Simulation summary

DFT-r2SCAN predicts that Dy3Pt2Ga9 (space group Immm) has a colour CIELAB (L*) of 80, a colour CIELAB (a*) of 1, a colour CIELAB (b*) of 0.00 and a colour CIELAB (C*) of 1. DFT-r2SCAN predicts that V5Mn4Ir (space group P4/mmm) has a colour CIELAB (L*) of 76, a colour CIELAB (a*) of 2, a colour CIELAB (b*) of 1 and a colour CIELAB (C*) of 2. DFT-r2SCAN predicts that Zr2Ru5B2P (space group P4/mbm) has a colour CIELAB (L*) of 77, a colour CIELAB (a*) of -1, a colour CIELAB (b*) of 1 and a colour CIELAB (C*) of 2. DFT-r2SCAN gives Ni5Si2 (space group Cccm) a colour CIELAB (L*) of 81, a colour CIELAB (a*) of -2, a colour CIELAB (b*) of 8 and a colour CIELAB (C*) of 8. DFT-r2SCAN predicts that YSc4S4 (space group C2/m) has a colour CIELAB (L*) of 83, a colour CIELAB (a*) of 0.00, a colour CIELAB (b*) of 12 and a colour CIELAB (C*) of 12. DFT-r2SCAN gives Ti6NbRu5 (space group Immm) a colour CIELAB (L*) of 82, a colour CIELAB (a*) of 1, a colour CIELAB (b*) of 2 and a colour CIELAB (C*) of 2. DFT-r2SCAN gives Pd8AgTe2 (space group C2/m) a colour CIELAB (L*) of 81, a colour CIELAB (a*) of 1, a colour CIELAB (b*) of 2 and a colour CIELAB (C*) of 2. DFT-r2SCAN gives MgHf2Zn6 (space group P6/mmm) a colour CIELAB (L*) of 80, a colour CIELAB (a*) of 0.00, a colour CIELAB (b*) of 3 and a colour CIELAB (C*) of 3. DFT-r2SCAN predicts that Ag3Ga8 (space group Pm-3m) has a colour CIELAB (L*) of 92, a colour CIELAB (a*) of 1, a colour CIELAB (b*) of 1 and a colour CIELAB (C*) of 2. DFT-r2SCAN predicts that Ba2CuZn3Ga4 (space group P-4m2) has a colour CIELAB (L*) of 78, a colour CIELAB (a*) of 4, a colour CIELAB (b*) of 2 and a colour CIELAB (C*) of 4. DFT-r2SCAN predicts that Sn5Bi (space group P6/mmm) has a colour CIELAB (L*) of 93, a colour CIELAB (a*) of -2, a colour CIELAB (b*) of -4 and a colour CIELAB (C*) of 4. DFT-r2SCAN predicts that Mg5Ir2AgIn2 (space group P4/mbm) has a colour CIELAB (L*) of 83, a colour CIELAB (a*) of -1, a colour CIELAB (b*) of 5 and a colour CIELAB (C*) of 5. DFT-r2SCAN predicts that Ba2Pd6SiP (space group R-3m) has a colour CIELAB (L*) of 74, a colour CIELAB (a*) of 2, a colour CIELAB (b*) of -1 and a colour CIELAB (C*) of 2. DFT-r2SCAN predicts that TiV4W5 (space group P4/mmm) has a colour CIELAB (L*) of 79, a colour CIELAB (a*) of 0.00, a colour CIELAB (b*) of 2 and a colour CIELAB (C*) of 2. DFT-r2SCAN predicts that HfRhAl2 (space group Cmcm) has a colour CIELAB (L*) of 77, a colour CIELAB (a*) of -1, a colour CIELAB (b*) of 7 and a colour CIELAB (C*) of 7. DFT-r2SCAN gives Ca5Pd2Ag (space group I4/mcm) a colour CIELAB (L*) of 83, a colour CIELAB (a*) of 1, a colour CIELAB (b*) of 11 and a colour CIELAB (C*) of 11.